crystal, space group, case, functional, remark, result
gaseous RuMe⁺, -, "quintet, cation of: methylruthenium", PBE0-D3(BJ)//ωB97X-D3(BJ), a ground state's spin is unsure, E(triplet) − E(quintet) 0.27 eV
hexagonal La2O3, P-3m1, "N on O's site, charge 0, spin 1/2, on the O site with 6 La at a mean 2.73 Å, about D3d symmetry, nucleus: N with 6 La at 2.76 to 2.77 Å and 6 O at 3.14 to 3.15 Å, part of the defect and with the most spin", HSE06, -, atomic p spin population ρp (PAW sphere) 0.528 electrons
post-reaction complex of the ligand exchange TaI5 + Al(CH3)3 → Ta(CH3)I4 + Al(CH3)2I in the gas phase, -, singlet, PW6B95-D3(BJ)//ωB97X-D3(BJ), not checked against measurements, relative enthalpy at 298 K (vs. separated reactants) -106.3 kJ/mol
gas-phase dissociation AlMe(AsH3)⁺ → Al(AsH3)⁺ + CH3, -, -, ωB97M-V//ωB97X-D3(BJ), not checked against measurements, dissociation energy at 0 K 1.37 eV
gaseous TaCl(NMe2), -, name: chloro(dimethylamido)tantalum, ωB97X-D3(BJ), a ground state's spin is unsure, net atomic charge of tantalum in the Hirshfeld scheme 0.25 e; net atomic charge of chlorine in the Hirshfeld scheme -0.20 e; NMe₂ fragment Hirshfeld charge -0.05 e; Hirshfeld spin population on the Ta atom 0.96; Hirshfeld spin population on the Cl atom 0.01; NMe2 Hirshfeld spin population 0.02
Ru(EtCp)2 adsorbed on bare Ti(0001), -, "coverage 0.84 per nm², intact", r2SCAN+rVV10, "partly dissociated, with a bond stretched by over 18%; may include a change of the slab's magnetic state; the slab's magnetism is unchecked; the slab's magnetism is probably much exaggerated; at best metastable, as a reacted form is lower in r2SCAN+rVV10", ΔWF on adsorption -1.10 eV; size of the Hirshfeld-partitioned spin moment on the adsorbed species 0.59 Bohr magnetons
bare Cu(111), -, "thiophene adsorbed, 0.88 nm² cell, gas at 10 Pa", transition-state theory on rev-vdW-DF2//r2SCAN+rVV10, this method missed its lab check on desorption, "log10 of the equilibrium fractional coverage by the intact molecule at 250 °C, ignoring reactions -6.7"
Mo(NH)I2 adsorbed on the Mo/N-terminated (001) surface of β-Mo2N, -, -, rev-vdW-DF2, "the program warned about an electronic state; some starts fell apart, so it may be short-lived", "shortest Mo-Mo bond length at the adsorbate/surface interface 2.29 angstrom; d_min(I–Mo), adsorbate I to surface Mo 2.80 angstrom; d_min(N–Mo), adsorbate N to surface Mo 2.06 angstrom; longest intra-adsorbate Mo-I bond length 3.06 angstrom; internal Mo-N bond length of the adsorbate 1.90 angstrom; internal N-H bond length of the adsorbate 1.03 angstrom"
a 4-layer stack of MoS2 in AbA BcB CbC AcA stacking, -, "sites lettered from the bottom, anions in capitals", HSE06-D3(BJ) on r2SCAN+rVV10 geometries, not checked against measurements, "Δφ (electrostatic potential in vacuum, above minus below) 0.0 mV; out-of-plane 2D polarisation (positive upwards) 0.000 pC/m"
c-[C(CHCH2)CHCHCHCHCH]* + O* → c-[C(CHCH)CHCHCHCHCH]* + OH* on Mo(321), -, -, optB88-vdW//rev-vdW-DF2, not checked against measurements, reaction energy with each species adsorbed separately 0.59 eV
a-InGaZnO4 obtained at a quenching rate of 270 K ps⁻¹, -, "In atom (bonded to 6 O; 2.83 Å from the defect) at interstitial H (charge +1; as a hydroxyl; nearest metals Zn at 2.4 Å, In at 2.6 Å, Ga at 2.6 Å, In at 2.8 Å and In at 2.9 Å)", r2SCAN, "such values missed their lab check, which had only other elements; a learned potential made the glass", ¹¹⁵In quadrupolar coupling constant C_Q 390 MHz; asymmetry parameter of the nuclear quadrupole interaction 0.73
"Si(100)-(2×1), with one H on each dimer atom", -, "etch step (*Si)2(*SiH)SiH + I(g) → (*Si)2(*SiH)Si• + HI(g) (I• taking H), 1.18 nm² cell", r2SCAN+rVV10, without the halogen atom's spin-orbit coupling, ZPE(separated products) − ZPE(separated reactants) -0.07 eV
F on O's site in amorphous Ga-Zn oxide (Ga:Zn = 1:2), -, "at an O site originally bonded to Ga at 1.86 Å, Ga at 1.87 Å, Zn at 2.00 Å", HSE06 (relaxed in HSE06), a learned potential made the glass; not checked against measurements; one site in one model; includes a lasting rearrangement of the glass, charge-state transition level (+/-) under the CBM -0.35 eV
an adlayer of atomic F on Si-terminated ZrSi2(021) (axes c < a < b), -, 0.92 nm² cell, optB88-vdW//rev-vdW-DF2, "not checked against measurements; the surface itself rearranges; may be far too high, as forms that rebuild the surface were set aside", "mean reaction energy per adsorbate for forming the adlayer from F2(g), at 15.3 nm⁻² -4.09 eV; mean reaction energy per adsorbate for forming the adlayer from F2(g), at 17.5 nm⁻² -4.04 eV; mean reaction energy per adsorbate for forming the adlayer from F2(g), at 18.6 nm⁻² -4.00 eV"
interstitial H solute at the [001] Σ5 (210) symmetric tilt grain boundary in C1 NiSi2, -, one solute atom per 1.30 nm², PBEsol, not checked against measurements, "segregation energy for the energetically preferred site, interstitial solute in bulk NiSi2 as reference (negative = stable segregation) -1.14 eV"
cristobalite-like GeSe2, I-42d, As on Se's site, G₀W₀@r2SCAN + r2SCAN+rVV10 relaxation energies, not converged with the cell's size; not checked against measurements, charge-state transition level (+/0) referenced to the VBM 0.58 eV; charge-state transition level (0/-) referenced to the VBM 1.51 eV
H2O adsorbed on the Ru(10-15) surface with 1.8 preadsorbed acetylacetonate ligands per nm², -, "1.69 nm² cell, acac: acetylacetonate", RPBE//rev-vdW-DF2, the same calculation in rev-vdW-DF2 missed its lab check on clean surfaces; the clean surface's cell may differ in width, coverage-induced change in adsorption energy from the clean surface (positive if weaker) -0.14 eV
2×1-reconstructed clean Si(001) surface at −3.0% biaxial in-plane strain, -, "reaction C (second layer) + Si (top layer) → C (top layer) + Si (second layer) (direct exchange between the top two layers; the two bonded atoms swap places directly, with no adatom or vacancy to help), 2.22 nm² cell", r2SCAN+rVV10, not checked against measurements; a bare dimer is flat rather than buckled in some state, activation energy 2.68 eV; reverse barrier 2.82 eV
"gaseous Rh(C8H12)(C9H7) (C8H12 has SMILES CC1=C(C)C(C)=C1C, C9H7 has SMILES c1cc[c-]2cccc2c1)", -, "from the crystal with space group P21, 2 formula units per primitive cell, hypothetical packing copied from the Co analogue", rev-vdW-DF2, -, total dipole moment μ_tot 2.30 D; smallest harmonic vibrational wavenumber ν̃_min 15 cm-1; mean Rh-C bond length 2.190 angstrom
gas-phase reaction ZrCl3(NEtMe) → ZrCl2(NEtMe) + Cl, -, -, a collision-limit estimate on r2SCAN-D4//PBE0-D3(BJ), not checked against measurements, log10 of the upper limit to the high-pressure-limit rate constant (s⁻¹) at 200 °C -37.3; log10 of the upper limit to the high-pressure-limit rate constant (s⁻¹) at 300 °C -27.8; log10 of the upper limit to the high-pressure-limit rate constant (s⁻¹) at 400 °C -21.2
reaction MoH2(cyclo[CCHCHCHCH])(Cp)* → MoH2(Cp)* + cyclo[CCHCHCHCH]* on Si-terminated tetragonal MoSi2(112), -, -, harmonic transition-state theory on rev-vdW-DF2, "this method missed its lab check on barriers; the barrier may be far too high, as the path may not begin at the reactant's lowest pose; an earlier saddle may be higher; no saddle, and the path may rise further", log10 of the rate constant of the forward reaction in s⁻¹ at 200 °C 2.7; log10 of the rate constant of the forward reaction in s⁻¹ at 300 °C 4.7; log10 of the rate constant of the forward reaction in s⁻¹ at 400 °C 6.1; base-10 logarithm of the per-site reverse rate constant in s⁻¹ at 300 °C and unit coverages 1.1
gas-phase reaction Si(OMe)3(OEt) → Si(OMe)3 + OEt, -, -, a collision-limit estimate on ωB97M-V//PBE0-D3(BJ), not checked against measurements, log10 of the upper limit to the high-pressure-limit rate constant (s⁻¹) at 200 °C -37.2; log10 of the upper limit to the high-pressure-limit rate constant (s⁻¹) at 300 °C -27.2; log10 of the upper limit to the high-pressure-limit rate constant (s⁻¹) at 400 °C -20.1
gas-phase reaction e + NbF → Nb⁺ + F + 2e, -, -, r2SCAN-D4//ωB97X-D3(BJ), not checked against measurements; an atom's spin-orbit lowering may be too small, thermochemical threshold Eth(0 K) 12.91 eV
"adsorption system of SiH2Cl2 on hydroxylated In2O3(111) (bixbyite), 3.4 bridging OH nm^-2", -, "coverage 0.56 per nm², intact", r2SCAN+rVV10, a bond of the surface opens, "d_min(Cl_ads-In_surf) 2.55 angstrom; d_min(Si_ads-O_surf) 1.64 angstrom; closest H···Cl hydrogen-bonding contact, surface O-H as donor 2.05 angstrom; largest-magnitude change in Si-Cl bond length on adsorption (signed) 0.367 angstrom; largest-magnitude change in Si-H bond length on adsorption (signed) -0.007 angstrom"